DFT results

| Compound | Case | Method | Remark | non-dissociative adsorption energy (negative if bound) [eV] |
|---|---|---|---|---|
| α-cristobalite SiO2(101) (Si-H coverage 4.9 nm⁻²) | butanethiol adsorbed, 1.63 nm² supercell | r2SCAN+rVV10 | not checked against measurements | -0.42 |
| a-HfO2 (6.7 OH/nm²) | tetrakis(tert-butoxo)hafnium adsorbed on a full inhibitor layer of butanethiol (bound by BuSH + OH* → C4H9S* + H2O; 3.3 per nm²), 1.19 nm² supercell | optB88-vdW//r2SCAN+rVV10 | not checked against measurements; crowded by its periodic images; one patch of a glass that a learned potential made | -1.52 |
| clean (110) facet of Mo | 1-hexene adsorbed, 1.12 nm² supercell | r2SCAN+rVV10 | - | -2.31 |
| β-Si3N4(0001) with mixed OH/NH termination (6.0 and 6.0 groups per nm², respectively) | (2,4-dimethylpentadienyl)(ethylcyclopentadienyl)ruthenium adsorbed, 1.50 nm² supercell | ωB97M-V//r2SCAN+rVV10 | not checked against measurements; the slab has a lower form | -1.10 |
| pristine TiN(100) | (1-ethyl-1,4-cyclohexadiene)(ethylbenzene)ruthenium adsorbed on a full inhibitor layer of butylphosphonic acid (bound by BuPO3H2 → PC4H10O3* + ½ H2; 5.6 per nm²), less one molecule per cell,, 1.78 nm² supercell | r2SCAN+rVV10 | not checked against measurements; its electronic state is in doubt | -0.61 |
| clean (110) facet of W | tricarbonyl(trimethylenemethane)ruthenium adsorbed on a full inhibitor layer of trimethoxy(propyl)silane (bound by Si(nPr)(OMe)3 → SiC5H13O2* + CH2O* + ½ H2; 2.0 per nm²), 1.48 nm² supercell | rev-vdW-DF2//r2SCAN+rVV10 | not checked against measurements | -0.58 |
| bare Ru(0001) | bis(cyclopentadienyl)ruthenium adsorbed on a full inhibitor layer of acetylacetone (enol) (bound by Hacac → C5H7O2* + ½ H2; 2.5 per nm²), less one molecule per cell,, 1.57 nm² cell | r2SCAN+rVV10 | not checked against measurements | -0.87 |
| bare Cu(111) | bis(cyclopentadienyl)ruthenium adsorbed on a full inhibitor layer of butylphosphonic acid (bound by BuPO3H2 → PC4H10O3* + ½ H2; 5.4 per nm²), less one molecule per cell,, 1.48 nm² cell | r2SCAN+rVV10 | not checked against measurements; the reference layer relaxed to a lower form | -0.50 |
| F-terminated amorphous Al2O3 (7.2 F nm⁻²) | HfCl4 adsorbed, 1.11 nm² supercell | ωB97M-V//r2SCAN+rVV10 | not checked against measurements; includes a rearrangement of the surface; one patch of a glass that a learned potential made; the slab has a lower form | -1.74 |
| amorphous Ta2O5 with 4.7 OH per nm² | bis(cyclopentadienyl)ruthenium adsorbed, 1.27 nm² cell | ωB97M-V//r2SCAN+rVV10 | not checked against measurements; one patch of a glass that a learned potential made; the slab has a lower form | -1.20 |